| Crystal | Space group | Functional | Result |
|---|---|---|---|
| In1 Mn1 Pd6 | I4mm | r²SCAN | Mn–Pd nearest-neighbor distance 2.74 Å; shortest Pd–Pd distance 2.75 Å; Pd–In nearest-neighbor distance 2.81 Å |
| lanthanum fluorocarbonate | P6̄2m | r²SCAN | C–O nearest-neighbor distance 1.28 Å; La–F nearest-neighbor distance 2.37 Å |